{"formula": "HfMnZn2", "sg": "R-3m", "xc": "DFT (r2SCAN)", "maximum local magnetic moment [μ_B]": 3.96, "saturation magnetisation μ_0M_s [T]": 0.42, "absolute spin polarisation at the Fermi level [%]": 46, "min(E_non-FM) − EFM [meV per magnetic atom]": -41}
{"formula": "Co3Ni4B3", "sg": "P63mc", "xc": "DFT (PBEsol)", "maximum local magnetic moment [μ_B]": 1.03, "saturation magnetisation μ_0M_s [T]": 0.41, "absolute spin polarisation at the Fermi level [%]": 17, "min(E_non-FM) − EFM [meV per magnetic atom]": 15}
{"formula": "tetragonal Co9H5", "sg": "I4/mmm", "xc": "DFT (r2SCAN)", "maximum local magnetic moment [μ_B]": 1.85, "saturation magnetisation μ_0M_s [T]": 1.54, "absolute spin polarisation at the Fermi level [%]": 73, "min(E_non-FM) − EFM [meV per magnetic atom]": 119}
{"formula": "rhombohedral Os3FeY3NaO14", "sg": "R-3m", "xc": "r2SCAN+U", "maximum local magnetic moment [μ_B]": 3.95, "saturation magnetisation μ_0M_s [T]": 0.00, "min(E_non-FM) − EFM [meV per magnetic atom]": -191}
{"formula": "tetragonal ZnCo2Ti", "sg": "I4/mmm", "xc": "DFT (r2SCAN)", "maximum local magnetic moment [μ_B]": 1.15, "saturation magnetisation μ_0M_s [T]": 0.00, "absolute spin polarisation at the Fermi level [%]": 0.00, "min(E_non-FM) − EFM [meV per magnetic atom]": -40}
{"formula": "orthorhombic HfFeMnN3", "sg": "Pmn21", "xc": "DFT (r2SCAN)", "maximum local magnetic moment [μ_B]": 3.64, "saturation magnetisation μ_0M_s [T]": 0.00}
{"formula": "orthorhombic AlFe3Ni2O8", "sg": "Imma", "xc": "r2SCAN+U", "maximum local magnetic moment [μ_B]": 3.91, "saturation magnetisation μ_0M_s [T]": 0.00, "min(E_non-FM) − EFM [meV per magnetic atom]": -136.1, "experiment": "NiFe1.50Al0.50O4 (alloy, Fd-3m): saturation moment per atom 0.0629 μB (annealed, extrapolated to 0 K)"}
{"formula": "trigonal Zn2Ca3O5", "sg": "P3m1", "xc": "DFT (r2SCAN)", "maximum local magnetic moment [μ_B]": 0.23, "saturation magnetisation μ_0M_s [T]": 0.01, "absolute spin polarisation at the Fermi level [%]": 75, "min(E_non-FM) − EFM [meV per magnetic atom]": 4}
{"formula": "triclinic U3N5", "sg": "P-1", "xc": "DFT (r2SCAN)", "remark": "the magnetic order is undecided", "maximum local magnetic moment [μ_B]": 1.08, "saturation magnetisation μ_0M_s [T]": 0.31, "absolute spin polarisation at the Fermi level [%]": 100, "min(E_non-FM) − EFM [meV per magnetic atom]": 2}
{"formula": "hexagonal V2In2Te5", "sg": "P63/mmc", "xc": "r2SCAN+rVV10", "maximum local magnetic moment [μ_B]": 2.53, "saturation magnetisation μ_0M_s [T]": 0.00, "min(E_non-FM) − EFM [meV per magnetic atom]": -82}
{"formula": "GaOsO4", "sg": "Cmmm", "xc": "DFT (r2SCAN)", "maximum local magnetic moment [μ_B]": 0.43, "saturation magnetisation μ_0M_s [T]": 0.00, "min(E_non-FM) − EFM [meV per magnetic atom]": -9}
{"formula": "monoclinic PdNiF4", "sg": "P2/c", "xc": "r2SCAN+U", "maximum local magnetic moment [μ_B]": 1.72, "saturation magnetisation μ_0M_s [T]": 0.00, "min(E_non-FM) − EFM [meV per magnetic atom]": -46}
{"formula": "wurtzite CoO", "sg": "P63mc", "xc": "r2SCAN+U", "maximum local magnetic moment [μ_B]": 2.46, "saturation magnetisation μ_0M_s [T]": 0.00, "min(E_non-FM) − EFM [meV per magnetic atom]": -56, "experiment": "CoO (rock salt, Fm-3m): ordered moment 3.8 μB (for Co)"}
{"formula": "orthorhombic Mn3Ni2O8", "sg": "Pmn21", "xc": "DFT (r2SCAN)", "maximum local magnetic moment [μ_B]": 2.49, "saturation magnetisation μ_0M_s [T]": 0.46, "min(E_non-FM) − EFM [meV per magnetic atom]": -82}
{"formula": "triclinic V8Fe11O30", "sg": "P-1", "xc": "r2SCAN+U", "maximum local magnetic moment [μ_B]": 4.01, "saturation magnetisation μ_0M_s [T]": 0.97, "min(E_non-FM) − EFM [meV per magnetic atom]": -27.2}
{"formula": "monoclinic Ni3Ta5Ba", "sg": "C2/m", "xc": "DFT (r2SCAN)", "maximum local magnetic moment [μ_B]": 0.05, "saturation magnetisation μ_0M_s [T]": 0.00, "absolute spin polarisation at the Fermi level [%]": 1}
{"formula": "hexagonal Ir2Fe3Y", "sg": "P6/mmm", "xc": "DFT (r2SCAN)", "maximum local magnetic moment [μ_B]": 3.15, "saturation magnetisation μ_0M_s [T]": 0.00, "absolute spin polarisation at the Fermi level [%]": 0.00, "min(E_non-FM) − EFM [meV per magnetic atom]": -23}
{"formula": "rhombohedral SnIn2NiO6", "sg": "R3", "xc": "r2SCAN+U", "maximum local magnetic moment [μ_B]": 1.71, "saturation magnetisation μ_0M_s [T]": 0.00, "min(E_non-FM) − EFM [meV per magnetic atom]": -1.5}
{"formula": "hexagonal Rh2MnO5H", "sg": "P-6m2", "xc": "r2SCAN+rVV10", "remark": "the magnetic order is undecided", "maximum local magnetic moment [μ_B]": 2.89, "saturation magnetisation μ_0M_s [T]": 0.00}
{"formula": "triclinic InCo2AgTe6", "sg": "P1", "xc": "r2SCAN+rVV10", "remark": "the magnetic order is undecided", "maximum local magnetic moment [μ_B]": 1.40, "saturation magnetisation μ_0M_s [T]": 0.09, "absolute spin polarisation at the Fermi level [%]": 99, "min(E_non-FM) − EFM [meV per magnetic atom]": 0.0}
{"formula": "trigonal Mn2LiF9", "sg": "P321", "xc": "DFT (r2SCAN)", "maximum local magnetic moment [μ_B]": 2.35, "saturation magnetisation μ_0M_s [T]": 0.00, "min(E_non-FM) − EFM [meV per magnetic atom]": -8}
{"formula": "cubic BiCa6O8", "sg": "Fm-3m", "xc": "DFT (r2SCAN)", "remark": "the magnetic order is undecided", "maximum local magnetic moment [μ_B]": 0.05, "saturation magnetisation μ_0M_s [T]": 0.02, "absolute spin polarisation at the Fermi level [%]": 32, "min(E_non-FM) − EFM [meV per magnetic atom]": 1}
{"formula": "FeSiP", "sg": "P4/nmm", "xc": "DFT (r2SCAN)", "remark": "the magnetic order is undecided", "maximum local magnetic moment [μ_B]": 1.05, "saturation magnetisation μ_0M_s [T]": 0.00, "absolute spin polarisation at the Fermi level [%]": 0.00, "min(E_non-FM) − EFM [meV per magnetic atom]": -3}
{"formula": "rhombohedral Fe2Se3", "sg": "R-3c", "xc": "DFT (r2SCAN)", "remark": "the magnetic order is undecided", "maximum local magnetic moment [μ_B]": 3.45, "saturation magnetisation μ_0M_s [T]": 0.00}
{"formula": "tetragonal ZnMn2As2", "sg": "P42/nmc", "xc": "DFT (r2SCAN)", "maximum local magnetic moment [μ_B]": 3.94, "saturation magnetisation μ_0M_s [T]": 0.00, "min(E_non-FM) − EFM [meV per magnetic atom]": -424.8}
{"formula": "monoclinic Ta2Sc2N", "sg": "C2/m", "xc": "DFT (r2SCAN)", "maximum local magnetic moment [μ_B]": 0.69, "min(E_non-FM) − EFM [meV per magnetic atom]": -9}
{"formula": "trigonal Sc7Si3", "sg": "P312", "xc": "DFT (r2SCAN)", "remark": "the magnetic order is undecided", "maximum local magnetic moment [μ_B]": 0.29, "saturation magnetisation μ_0M_s [T]": 0.02, "absolute spin polarisation at the Fermi level [%]": 3}
{"formula": "FeNi2Bi", "sg": "Fm-3m", "xc": "r2SCAN+rVV10", "maximum local magnetic moment [μ_B]": 3.15, "saturation magnetisation μ_0M_s [T]": 0.77, "absolute spin polarisation at the Fermi level [%]": 45, "min(E_non-FM) − EFM [meV per magnetic atom]": 33}
{"formula": "tetragonal GaTiFe2", "sg": "I4/mmm", "xc": "DFT (r2SCAN)", "maximum local magnetic moment [μ_B]": 2.56, "saturation magnetisation μ_0M_s [T]": 0.82, "absolute spin polarisation at the Fermi level [%]": 32}
{"formula": "CoInIrS4", "sg": "C2/m", "xc": "r2SCAN+rVV10", "maximum local magnetic moment [μ_B]": 2.30, "saturation magnetisation μ_0M_s [T]": 0.00, "min(E_non-FM) − EFM [meV per magnetic atom]": -74}
{"formula": "SrScCoRuAg", "sg": "Cmcm", "xc": "DFT (r2SCAN)", "remark": "the magnetic order is undecided", "maximum local magnetic moment [μ_B]": 1.87, "saturation magnetisation μ_0M_s [T]": 0.17, "absolute spin polarisation at the Fermi level [%]": 20, "min(E_non-FM) − EFM [meV per magnetic atom]": 1}
{"formula": "orthorhombic Co4Si3", "sg": "Cmcm", "xc": "DFT (r2SCAN)", "maximum local magnetic moment [μ_B]": 1.16, "saturation magnetisation μ_0M_s [T]": 0.09, "absolute spin polarisation at the Fermi level [%]": 10}